DFT results

Q: What does r2SCAN+rVV10 on rescaled rev-vdW-DF2 geometries give for one Pd atom filling a single Rh vacancy 0.2 Å beneath the Al/Rh-terminated (110) facet of RhAl (remark: the same calculation in rev-vdW-DF2 missed its lab check on pure metals)?
A: The substitution energy of Pd for Rh relative to bulk Pd and bulk Rh is -0.04 eV and the segregation energy E_seg with respect to the same type of site at a depth of 4.3 Å (negative if this site is favoured) is -0.72 eV.

Task: estimate the rev-vdW-DF2 result for Pd substituting for one Mo atom at a depth of 4.6 Å in Si-terminated hexagonal MoSi₂(101̄1) (remark: this method missed its lab check on pure metals).
Answer: substitution energy of Pd for Mo relative to bulk Pd and bulk Mo 1.34 eV

Task: estimate the PBEsol on r2SCAN geometries result for an P atom occupying an Ru site in amorphous Ru₅₀Ti₅₀ (mean value over the sites sampled) (remark: not checked against measurements; a learned potential made the glass).
Answer: energy of substitution with P and Ru chemical potentials taken from the bulk elements -1.57 eV

Q: What does BEEF-vdW on rescaled rev-vdW-DF2 geometries give for Nb in place of one Ir atom 1.8 Å below the Ir(100) surface (remark: the same calculation in rev-vdW-DF2 missed its lab check on pure metals; the real surface reconstructs, unlike this one)?
A: The substitution energy of Nb for Ir relative to bulk Nb and bulk Ir is -2.24 eV and the segregation energy E_seg with respect to the same type of site at a depth of 3.8 Å (negative if this site is favoured) is -0.51 eV.

Task: estimate the RPBE on r2SCAN geometries result for an Sb atom occupying an Ta site in amorphous Cu₅₀Ta₅₀ (mean value over the sites sampled) (remark: not checked against measurements; a learned potential made the glass; only 2 sites gave a value).
Answer: energy of substitution with Sb and Ta chemical potentials taken from the bulk elements 0.20 eV

Q: What does RPBE on rescaled rev-vdW-DF2 geometries give for Ta in place of one Si atom in the top plane of the Si-terminated C49-TiSi2(021) surface (axes a < c < b) (remark: the same calculation in rev-vdW-DF2 missed its lab check on pure metals; the real surface would probably be partly covered by its own adatoms; metastable, as the impurity lies lower away from the site)?
A: The substitution energy of Ta for Si relative to bulk Ta and bulk Si is 1.84 eV and the segregation energy E_seg with respect to the same type of site at a depth of 5.4 Å (negative if this site is favoured) is 0.46 eV.

Task: estimate the r²SCAN result for Ge on Ni's site in amorphous Ni50Ta50 (mean over sites) (remark: not checked against measurements; a learned potential made the glass; only 2 sites gave a value).
Answer: energy of substitution with Ge and Ni chemical potentials taken from the bulk elements -0.14 eV

Task: estimate the PBEsol on r2SCAN geometries result for an Be atom occupying an Ir site in amorphous Ir₄₅Ta₅₅ (mean value over the sites sampled) (remark: not checked against measurements; a learned potential made the glass; only 2 sites gave a value).
Answer: energy of substitution with Be and Ir chemical potentials taken from the bulk elements 0.71 eV

Q: What does RPBE on rescaled rev-vdW-DF2 geometries give for Si/Ti-terminated TiSi(210) with one Si atom 0.7 Å below the surface replaced by Br (axes b < c < a, Br relaxes off the site) (remark: the same calculation in rev-vdW-DF2 missed its lab check on pure metals)?
A: The substitution energy of Br for Si (Br referenced to gas-phase HBr minus ½ H₂, Si to solid Si) is 0.65 eV and the segregation energy E_seg with respect to the same type of site at a depth of 5.0 Å (negative if this site is favoured) is -2.97 eV.

Q: What does BEEF-vdW on rescaled rev-vdW-DF2 geometries give for Sn on one Ti site 0.2 Å below the TiN(100) surface (structural relaxation displaces tin from the site) (remark: the same calculation in rev-vdW-DF2 missed its lab check on pure metals)?
A: The substitutional energy of Sn at the Ti site (reference states: crystalline α-Sn and Ti) is 3.16 eV and the segregation energy E_seg with respect to the same type of site at a depth of 4.2 Å (negative if this site is favoured) is -3.65 eV.

Task: estimate the rev-vdW-DF2 result for Rh in place of one Ru atom 0.2 Å below the Ru/Si-terminated CsCl-type RuSi(110) surface (remark: this method missed its lab check on pure metals).
Answer: substitution energy of Rh for Ru relative to bulk Rh and bulk Ru -0.52 eV and segregation energy E_seg with respect to the same type of site at a depth of 4.2 Å (negative if this site is favoured) -0.41 eV

Task: estimate the PBEsol on r2SCAN geometries result for Ga on W's site in amorphous W64B20N16 (mean over sites) (remark: not checked against measurements; a learned potential made the glass).
Answer: energy of substitution with Ga and W chemical potentials taken from the bulk elements 0.86 eV

Q: What does rev-vdW-DF2 give for Co in place of one Cu atom in the top plane of the Cu(100) surface (remark: this method missed its lab check on pure metals)?
A: The ΔE_subst with ferromagnetic Co(s) as source and Cu(s) as sink is 1.08 eV.

Q: What does rev-vdW-DF2 give for one Mg atom filling a single Ti vacancy 5.1 Å beneath the Si/Ti-terminated (0001) facet of Ti₅Si₃ (remark: this method missed its lab check on pure metals)?
A: The substitution energy of Mg for Ti relative to bulk Mg and bulk Ti is 1.35 eV.

Q: What does r2SCAN+rVV10 on rescaled rev-vdW-DF2 geometries give for Rh-substituted TaSi₂(101̄2) (Si-terminated, one Si → Rh, site depth 0.4 Å) (remark: the same calculation in rev-vdW-DF2 missed its lab check on pure metals)?
A: The substitution energy of Rh for Si relative to bulk Rh and bulk Si is 0.77 eV and the segregation energy E_seg with respect to the same type of site at a depth of 4.2 Å (negative if this site is favoured) is -0.50 eV.

Task: estimate the rev-vdW-DF2 result for one niobium atom incorporated on the tungsten sublattice of tetragonal WSi₂ at 5.1 Å below the silicon-terminated (112) face (remark: this method missed its lab check on pure metals).
Answer: substitution energy of Nb for W relative to bulk Nb and bulk W -0.33 eV

Task: estimate the RPBE on r2SCAN geometries result for an La atom occupying an W site in amorphous Ru₄₆W₂₈N₂₆ (mean value over the sites sampled) (remark: not checked against measurements; a learned potential made the glass; only 2 sites gave a value).
Answer: energy of substitution with La and W chemical potentials taken from the bulk elements 0.02 eV

Task: estimate the PBEsol on r2SCAN geometries result for an Mg atom occupying an Ta site in amorphous Ta₇₅Si₂₅ (mean value over the sites sampled) (remark: not checked against measurements; a learned potential made the glass).
Answer: energy of substitution with Mg and Ta chemical potentials taken from the bulk elements 1.09 eV

Task: estimate the BEEF-vdW on rescaled rev-vdW-DF2 geometries result for a single niobium solute atom on a substitutional site 3.0 Å below the (100) surface of molybdenum (remark: the same calculation in rev-vdW-DF2 missed its lab check on pure metals).
Answer: substitution energy of Nb for Mo relative to bulk Nb and bulk Mo -0.38 eV and segregation energy E_seg with respect to the same type of site at a depth of 4.6 Å (negative if this site is favoured) -0.17 eV

Q: What does RPBE on rescaled rev-vdW-DF2 geometries give for substitutional Zn on the Ta site 0.9 Å below the N-terminated ε-TaN(101̄1) surface (remark: the same calculation in rev-vdW-DF2 missed its lab check on pure metals)?
A: The substitution energy of Zn for Ta relative to bulk Zn and bulk Ta is 1.96 eV and the segregation energy E_seg with respect to the same type of site at a depth of 3.3 Å (negative if this site is favoured) is -1.37 eV.

Task: estimate the r²SCAN result for an P atom occupying an Ni site in amorphous Ni₆₀Nb₄₀ (mean value over the sites sampled) (remark: not checked against measurements; a learned potential made the glass; only 2 sites gave a value).
Answer: energy of substitution with P and Ni chemical potentials taken from the bulk elements -1.52 eV

Q: What does rev-vdW-DF2 give for substitutional Ag at a lattice site 2.0 Å below the ferromagnetic Ni(111) surface (remark: this method missed its lab check on pure metals)?
A: The reaction energy for substituting Ag for Ni, consuming solid Ag and forming ferromagnetic solid Ni is 1.19 eV and the segregation energy E_seg with respect to the same type of site at a depth of 4.0 Å (negative if this site is favoured) is 0.02 eV.

Q: What does RPBE on r2SCAN geometries give for an Y atom occupying an Ta site in amorphous TaC (mean value over the sites sampled) (remark: not checked against measurements; a learned potential made the glass)?
A: The energy of substitution with Y and Ta chemical potentials taken from the bulk elements is 0.05 eV.

Q: What does RPBE on r2SCAN geometries give for Ge on Ti's site in amorphous TiSi (mean over sites) (remark: not checked against measurements; a learned potential made the glass)?
A: The energy of substitution with Ge and Ti chemical potentials taken from the bulk elements is 1.44 eV.